DFT results

compound, system, method, average distance between the defect N atom and 3 neighboring O atoms [Å]
hexagonal La₂O₃, "N_O-Vac_La associate, defect charge +4, O site with CN = 4, C1 point symmetry", PBEsol at r²SCAN's lattice, 1.259